Computed values

crystal & symmetry & system & theory & remark & result \\
\hline
wurtzite AlN & P63mc & O on N's site next to S on N's site, charge +1, spin 1/2, about C1 symmetry, nucleus: N with 4 Al at 1.86 to 1.89 Å, 3.29 Å from the atom with the most spin & HSE06 & this charge is never the stable one & p-orbital spin population in the atom's PAW sphere 0.033 electrons \\
amorphous In-Ga oxide (In:Ga = 1:1) & - & Ga atom (bonded to 4 O; 3.10 Å from the defect) at an O vacancy with one H 3.7 Å away (charge -1; as H on metal; the missing O was bonded to 1 In and 2 Ga; the metals nearest to the vacant site are In at 1.5 Å, In at 2.0 Å, In at 2.4 Å, In at 3.3 Å and Ga at 3.3 Å) & HSE06 on r²SCAN geometries & such values missed their lab check; a learned potential made the glass; it may ionize in a larger cell; metals trap two of the electrons, and in HSE06 such forms are almost never as stable as charge +1 & ⁷¹Ga C_Q -9.0 MHz \\
interstitial O in amorphous Ga-Zn oxide (Ga:Zn = 1:1) & - & at a site where it rests at charge 0 as a peroxide ion, with O bonded to Ga at 1.92 Å, Ga at 1.93 Å, and O bonded to Zn at 2.04 Å, Zn at 2.13 Å & DD-PBE0 & a learned potential made the glass; not checked against measurements, and a related check on crystals missed; one site in one model; may include the glass's own relaxation; includes a lasting rearrangement of the glass & (2−/0) charge transition level below the CBM 2.04 eV; (2−/0) charge transition level above the VBM 2.06 eV \\
solid Zr(C15H28N3)2(NMe2)2 (C15H28N3 has SMILES CN(C)C(=NC1CCCCC1)[N-]C1CCCCC1) & - & crystalline molecular solid, P21/c symmetry, primitive-cell Z = 4 & rev-vdW-DF2 & - & volumetric mass density 1.239 g/cm3; lattice repeat distance along the unique axis 34.454 Å \\